Calculated properties

r2SCAN+U gives LiNiVF7 (P-1) a formation energy of -2.83 eV per atom.
r2SCAN gives TaCuF6 (I4/m) a formation energy of -2.90 eV per atom.
r2SCAN predicts that half-Heusler RhHfAs has a formation energy of -1.07 eV per atom.
r2SCAN+U predicts that Mn4B6O13 (I-43m) has a formation energy of -2.49 eV per atom.
r2SCANh gives ZnS (Pm-3n) a formation energy of -0.88 eV per atom. In the lab, ZnS (phase not stated) shows a formation enthalpy of -205.6 kJ/mol (298 K).
r2SCAN gives La2Ce2O7 (Fd-3m) a formation energy of -3.69 eV per atom.
r2SCAN predicts that ReOsO6 (P4/mmm) has a formation energy of -1.43 eV per atom.
PBE gives Ag2PdCl4 (Cmce) a formation energy of -0.50 eV per atom.